Computed values

1. strained hBN:C [ε = (+1.8, +0.2)%, C_B at (0,0), (0,1), (1,1), (1,2) and C_N at (0,0), (0,1), (1,1), (1,2)]: r2SCAN ΔSCF energy and orbital transition dipole, with a fixed refractive index excited-state radiative lifetime 3.31 ns